Simulation summary

* nickel nitride Ni<sub>3</sub>N in P-6m2, no. 187: r2SCAN (remark: without LO-TO splitting) highest-frequency Γ mode without LO–TO splitting 533 cm-1
* Nb5Pt in Cmmm: MACE-MPA-0 (machine-learned potential) (remark: without LO-TO splitting) highest-frequency Γ mode without LO–TO splitting 217 cm-1
* intermetallic Ta₂NbWAg₂ in Cmmm: HSE06 (remark: without LO-TO splitting) highest-frequency Γ mode without LO–TO splitting 221 cm-1
* SrCa2As2 in P-3m1: r2SCAN (remark: without LO-TO splitting) highest-frequency Γ mode without LO–TO splitting 219 cm-1